DFT results

Ga7P4Sb3 (space group R3m)
functional: PET-OMat-S (machine-learned potential)
lowest zone-centre optic mode frequency (negative when imaginary): 29.35 cm⁻¹

Fe2Nb9Ru (space group C2/m), biaxially strained by +2% in the (001) plane, cell otherwise fixed
functional: SevenNet-0 (machine-learned potential)
remark: without LO-TO splitting
highest-frequency Γ mode without LO–TO splitting: 175 cm⁻¹

Bi3O4I (space group P4/mmm)
functional: r2SCANh
computed energy gap: 2.21 eV

Cd4MgS3Te2 (space group R3m)
functional: PBEsol
V/N: 28.0 Å³/atom